DFT results

compound; space group; system; method; remark; result
normal-density amorphous SiO2 generated by bond switching; -; reaction Si-O + H2 → Si-H + H-O of one molecule with one Si-O bond, for one 1.62 Å bond taken as typical, leaving O linking 2 Si at 127°, attacked Si 4-fold coordinated by O, before uptake of the gas molecule; r2SCAN+rVV10; the glass is a bond-switching model; "Bader charge on Si at the site of attack 3.26 e; Bader charge of the leaving oxygen -1.64 e"
the gas-phase abstraction Si(CH3)3(N(CH3)2) + NH2 → Si(CH2)(CH3)2(N(CH3)2) + NH3; -; -; r2SCAN-D4//ωB97X-D3(BJ); the same calculation in ωB97M-V missed its lab check on activation energies; enthalpy barrier at 298 K with respect to the free reactants on the doublet potential energy surface 6.1 kJ/mol
Cl-covered Si0.5Ge0.5(100)(2×1) (two Cl per dimer, one on each atom); -; one impact of a neutral 25 eV Kr atom, straight down the normal, aimed 0.53 Å off the Cl atom sitting 2.0 Å above the top and 1.22 Å off the Ge atom at the top, slab at 0 K; r2SCAN molecular dynamics; one trajectory, not a mean; "Kr projectile depth at deepest penetration (from the topmost host atom, positive downward) -2.49 Å; shortest distance reached between the projectile and any chlorine atom 1.83 Å; highest recoil energy among the slab's silicon atoms 3.87 eV; highest recoil energy among the slab's germanium atoms 13.95 eV; highest recoil energy among the slab's chlorine atoms 5.41 eV"
wurtzite GaN; P63mc; B on Ga's site next to Mn on Ga's site, charge +1, spin 3/2, about C1 symmetry; r2SCAN on HSE06 geometries; -; "spin population summed over all B atoms 0.02 electrons; spin population summed over all Ga atoms 0.10 electrons; spin population summed over all Mn atoms 2.93 electrons; spin population summed over all N atoms -0.05 electrons"